CuMgBa<sub>2</sub> in R3m was studied in MACE-MPA-0 (machine-learned potential), where its elastic stiffness c44 equals 5.41 GPa, its ν<sub>H</sub> equals 0.262, its speed of sound (longitudinal, polycrystalline) equals 2.196 km s⁻¹, its v<sub>t</sub> (polycrystal) equals 1.248 km s⁻¹ and its Debye characteristic temperature from elastic data equals 119.1 K.
Within PET-MAD-S 1.6+D3(BJ) (machine-learned potential), AuK<sub>5</sub>I<sub>4</sub> in I4/mmm is found to have an elastic stiffness c44 of 3.72 GPa, a ν<sub>H</sub> of 0.268, a speed of sound (longitudinal, polycrystalline) of 2.515 km s⁻¹, a v<sub>t</sub> (polycrystal) of 1.416 km s⁻¹ and a Debye characteristic temperature from elastic data of 135.5 K.
BaPt3Ga2 in P6/mmm was studied in PBEsol, where its elastic stiffness c44 equals 53.53 GPa, its orientationally averaged unscreened plasma frequency equals 5.398 eV, its ab-plane unscreened plasma frequency equals 3.269 eV, its c-axis Drude plasma frequency equals 8.127 eV, its direction-averaged ρλ equals 15.29 10⁻¹⁶ Ω m² and its in-plane ρ<sub>0</sub> × λ (⊥ c) equals 30.63 10⁻¹⁶ Ω m².
Fe<sub>2</sub>LaSi in R-3m was studied in MACE-MPA-0 (machine-learned potential), where its elastic stiffness c44 equals 16.17 GPa, its ν<sub>H</sub> equals 0.310, its speed of sound (longitudinal, polycrystalline) equals 4.615 km s⁻¹, its v<sub>t</sub> (polycrystal) equals 2.420 km s⁻¹ and its Debye characteristic temperature from elastic data equals 304.1 K.
W<sub>2</sub>ZrC in P6<sub>3</sub>/mmc was studied in PET-OMat-S (machine-learned potential), where its elastic stiffness c44 equals 39.52 GPa, its ν<sub>H</sub> equals 0.349, its speed of sound (longitudinal, polycrystalline) equals 4.713 km s⁻¹, its v<sub>t</sub> (polycrystal) equals 2.272 km s⁻¹ and its Debye characteristic temperature from elastic data equals 307.0 K.
Within PET-OMat-S (machine-learned potential), PbSn<sub>2</sub>Au<sub>3</sub> in R32 is found to have an elastic stiffness c44 of 15.71 GPa, a ν<sub>H</sub> of 0.414, a speed of sound (longitudinal, polycrystalline) of 2.682 km s⁻¹, a v<sub>t</sub> (polycrystal) of 1.025 km s⁻¹ and a Debye characteristic temperature from elastic data of 118.7 K.
Within MACE-MPA-0 (machine-learned potential), SnPb<sub>4</sub>Se<sub>2</sub>Te<sub>3</sub> in R3m is found to have an elastic stiffness c44 of 30.61 GPa, a ν<sub>H</sub> of 0.279, a speed of sound (longitudinal, polycrystalline) of 2.980 km s⁻¹, a v<sub>t</sub> (polycrystal) of 1.651 km s⁻¹ and a Debye characteristic temperature from elastic data of 171.1 K.
MgAl2TiO6 in R-3 was studied in rigid-ion Morse (force field), where its elastic stiffness c44 equals 57.27 GPa, its ν<sub>H</sub> equals 0.293, its speed of sound (longitudinal, polycrystalline) equals 8.423 km s⁻¹, its v<sub>t</sub> (polycrystal) equals 4.556 km s⁻¹ and its Debye characteristic temperature from elastic data equals 702.2 K.
Within PBEsol, Ga<sub>3</sub>InP<sub>2</sub>Sb<sub>2</sub> in R3m is found to have an elastic stiffness c44 of 26.26 GPa, a ν<sub>H</sub> of 0.269, a Vickers hardness predicted by an empirical model of 4.826 GPa, a speed of sound (longitudinal, polycrystalline) of 4.445 km s⁻¹, a v<sub>t</sub> (polycrystal) of 2.499 km s⁻¹ and a Debye characteristic temperature from elastic data of 281.1 K.
Hg<sub>4</sub>MgO<sub>5</sub> in I4/m was studied in SevenNet-l3i5 (machine-learned potential), where its elastic stiffness c44 equals 34.49 GPa, its ν<sub>H</sub> equals 0.369, its speed of sound (longitudinal, polycrystalline) equals 3.335 km s⁻¹, its v<sub>t</sub> (polycrystal) equals 1.521 km s⁻¹ and its Debye characteristic temperature from elastic data equals 209.4 K.
Within PET-OMAD-S+D3(BJ) (machine-learned potential), Zn<sub>3</sub>MgS<sub>2</sub>Te<sub>2</sub> in R3m is found to have an elastic stiffness c44 of 10.08 GPa, a ν<sub>H</sub> of 0.358, a speed of sound (longitudinal, polycrystalline) of 4.156 km s⁻¹, a v<sub>t</sub> (polycrystal) of 1.956 km s⁻¹ and a Debye characteristic temperature from elastic data of 228.5 K.
Within PET-OMat-S (machine-learned potential), Ga3AlP3Sb in R3m is found to have an elastic stiffness c44 of 35.51 GPa, a ν<sub>H</sub> of 0.252, a Vickers hardness predicted by an empirical model of 5.685 GPa, a speed of sound (longitudinal, polycrystalline) of 5.286 km s⁻¹, a v<sub>t</sub> (polycrystal) of 3.043 km s⁻¹ and a Debye characteristic temperature from elastic data of 353.7 K.
chalcopyrite lithium thioindate was studied in PET-OMAD-S (machine-learned potential), where its elastic stiffness c44 equals 23.49 GPa, its ν<sub>H</sub> equals 0.321, its speed of sound (longitudinal, polycrystalline) equals 4.132 km s⁻¹, its v<sub>t</sub> (polycrystal) equals 2.122 km s⁻¹ and its Debye characteristic temperature from elastic data equals 251.0 K.
Within SevenNet-0 (machine-learned potential), Zn<sub>4</sub>Sc<sub>3</sub>Y in P4/mmm is found to have an elastic stiffness c44 of 22.37 GPa, a ν<sub>H</sub> of 0.376, a speed of sound (longitudinal, polycrystalline) of 4.313 km s⁻¹, a v<sub>t</sub> (polycrystal) of 1.922 km s⁻¹ and a Debye characteristic temperature from elastic data of 238.2 K.
Nb2TaMo in Fm-3m was studied in PBEsol, where its elastic stiffness c44 equals 36.68 GPa, its orientationally averaged unscreened plasma frequency equals 8.623 eV, its direction-averaged ρλ equals 4.888 10⁻¹⁶ Ω m², its ν<sub>H</sub> equals 0.390, its speed of sound (longitudinal, polycrystalline) equals 4.943 km s⁻¹ and its v<sub>t</sub> (polycrystal) equals 2.099 km s⁻¹.
CrNb<sub>2</sub> in I4/mcm was studied in MACE-MPA-0 (machine-learned potential), where its elastic stiffness c44 equals 51.00 GPa, its ν<sub>H</sub> equals 0.380, its speed of sound (longitudinal, polycrystalline) equals 5.419 km s⁻¹, its v<sub>t</sub> (polycrystal) equals 2.383 km s⁻¹ and its Debye characteristic temperature from elastic data equals 314.8 K.
In<sub>2</sub>GeS in I-42d was studied in PBEsol, where its elastic stiffness c44 equals 28.77 GPa, its highest phonon frequency at q = 0 for the cell used in the calculation equals 241.7 cm^-1, its ν<sub>H</sub> equals 0.316, its speed of sound (longitudinal, polycrystalline) equals 3.927 km s⁻¹, its v<sub>t</sub> (polycrystal) equals 2.035 km s⁻¹ and its Debye characteristic temperature from elastic data equals 224.8 K.
Within SevenNet-l3i5+D3(BJ) (machine-learned potential), K<sub>2</sub>RbI<sub>3</sub> in P-3m1 is found to have an elastic stiffness c44 of 9.29 GPa, a ν<sub>H</sub> of 0.372, a speed of sound (longitudinal, polycrystalline) of 2.175 km s⁻¹, a v<sub>t</sub> (polycrystal) of 0.983 km s⁻¹ and a Debye characteristic temperature from elastic data of 92.80 K.
Within PET-OMAD-S (machine-learned potential), MgHf2C in R-3m is found to have an elastic stiffness c44 of 41.53 GPa, a ν<sub>H</sub> of 0.234, a speed of sound (longitudinal, polycrystalline) of 4.276 km s⁻¹, a v<sub>t</sub> (polycrystal) of 2.519 km s⁻¹ and a Debye characteristic temperature from elastic data of 319.0 K.
Mg3Hg2ZnTe6 in P3m1 was studied in PET-MAD-S 1.6 (machine-learned potential), where its elastic stiffness c44 equals 11.44 GPa, its ν<sub>H</sub> equals 0.341, its speed of sound (longitudinal, polycrystalline) equals 3.218 km s⁻¹, its v<sub>t</sub> (polycrystal) equals 1.582 km s⁻¹ and its Debye characteristic temperature from elastic data equals 164.1 K.
Ga<sub>2</sub>AgPTe<sub>2</sub> in I-4m2 was studied in SevenNet-0 (machine-learned potential), where its elastic stiffness c44 equals 16.87 GPa, its ν<sub>H</sub> equals 0.343, its speed of sound (longitudinal, polycrystalline) equals 3.485 km s⁻¹, its v<sub>t</sub> (polycrystal) equals 1.704 km s⁻¹ and its Debye characteristic temperature from elastic data equals 188.9 K.
Within PET-OMAD-S (machine-learned potential), Ni<sub>2</sub>CaP<sub>2</sub> in I4/mmm is found to have an elastic stiffness c44 of 89.12 GPa, a ν<sub>H</sub> of 0.248, a speed of sound (longitudinal, polycrystalline) of 6.516 km s⁻¹, a v<sub>t</sub> (polycrystal) of 3.772 km s⁻¹ and a Debye characteristic temperature from elastic data of 519.2 K.
Y2ZnPd3 in R-3m was studied in PET-OMat-S (machine-learned potential), where its elastic stiffness c44 equals 19.96 GPa, its ν<sub>H</sub> equals 0.345, its speed of sound (longitudinal, polycrystalline) equals 4.199 km s⁻¹, its v<sub>t</sub> (polycrystal) equals 2.045 km s⁻¹ and its Debye characteristic temperature from elastic data equals 256.7 K.
Within PET-OMat-S (machine-learned potential), AlGa<sub>2</sub>B<sub>2</sub>Sb<sub>5</sub> in R3m is found to have an elastic stiffness c44 of 29.98 GPa, a ν<sub>H</sub> of 0.256, a Vickers hardness predicted by an empirical model of 5.069 GPa, a speed of sound (longitudinal, polycrystalline) of 4.413 km s⁻¹, a v<sub>t</sub> (polycrystal) of 2.526 km s⁻¹ and a Debye characteristic temperature from elastic data of 285.2 K.
BeOsPb in I4mm was studied in N12, where its elastic stiffness c44 equals 75.74 GPa, its ν<sub>H</sub> equals 0.244, its speed of sound (longitudinal, polycrystalline) equals 4.217 km s⁻¹, its v<sub>t</sub> (polycrystal) equals 2.455 km s⁻¹ and its Debye characteristic temperature from elastic data equals 324.8 K.
SnNi<sub>6</sub>As in P4/mmm was studied in PET-OMat-S (machine-learned potential), where its elastic stiffness c44 equals 81.48 GPa, its ν<sub>H</sub> equals 0.330, its speed of sound (longitudinal, polycrystalline) equals 5.304 km s⁻¹, its v<sub>t</sub> (polycrystal) equals 2.670 km s⁻¹ and its Debye characteristic temperature from elastic data equals 387.2 K.
Mg2Hg2Se3Te in R3m was studied in PET-OMAD-S (machine-learned potential), where its elastic stiffness c44 equals 10.48 GPa, its ν<sub>H</sub> equals 0.370, its speed of sound (longitudinal, polycrystalline) equals 3.226 km s⁻¹, its v<sub>t</sub> (polycrystal) equals 1.467 km s⁻¹ and its Debye characteristic temperature from elastic data equals 160.2 K.
Within PET-OMAD-S (machine-learned potential), Ga<sub>5</sub>P<sub>3</sub>Sb<sub>2</sub> in I-4m2 is found to have an elastic stiffness c44 of 45.98 GPa, a ν<sub>H</sub> of 0.269, a Vickers hardness predicted by an empirical model of 5.343 GPa, a speed of sound (longitudinal, polycrystalline) of 4.779 km s⁻¹, a v<sub>t</sub> (polycrystal) of 2.685 km s⁻¹ and a Debye characteristic temperature from elastic data of 312.0 K.
Within LDA, WIn<sub>2</sub>O<sub>6</sub> in P-31m is found to have an elastic stiffness c44 of 126.4 GPa, a highest phonon frequency at q = 0 for the cell used in the calculation of 836.8 cm^-1, a ν<sub>H</sub> of 0.299, a speed of sound (longitudinal, polycrystalline) of 6.592 km s⁻¹, a v<sub>t</sub> (polycrystal) of 3.527 km s⁻¹ and a Debye characteristic temperature from elastic data of 518.0 K.
Y<sub>2</sub>Cu<sub>2</sub>GeSn in P-6m2 was studied in SevenNet-l3i5 (machine-learned potential), where its elastic stiffness c44 equals 40.49 GPa, its ν<sub>H</sub> equals 0.298, its speed of sound (longitudinal, polycrystalline) equals 4.376 km s⁻¹, its v<sub>t</sub> (polycrystal) equals 2.346 km s⁻¹ and its Debye characteristic temperature from elastic data equals 284.4 K.
Within PET-OMAD-S (machine-learned potential), CdHgS<sub>2</sub> in P3m1 is found to have an elastic stiffness c44 of 12.39 GPa, a ν<sub>H</sub> of 0.385, a speed of sound (longitudinal, polycrystalline) of 3.554 km s⁻¹, a v<sub>t</sub> (polycrystal) of 1.538 km s⁻¹ and a Debye characteristic temperature from elastic data of 176.8 K.
Ga<sub>5</sub>InAs<sub>6</sub> in P3m1 was studied in PET-OMat-S+D3(BJ) (machine-learned potential), where its elastic stiffness c44 equals 28.91 GPa, its ν<sub>H</sub> equals 0.270, its Vickers hardness predicted by an empirical model equals 5.174 GPa, its speed of sound (longitudinal, polycrystalline) equals 4.533 km s⁻¹, its v<sub>t</sub> (polycrystal) equals 2.545 km s⁻¹ and its Debye characteristic temperature from elastic data equals 292.8 K.